DFT results

Rb3Cr3Se2S4 in No. 1
functional: HISS
theoretical bandgap energy: 2.5 eV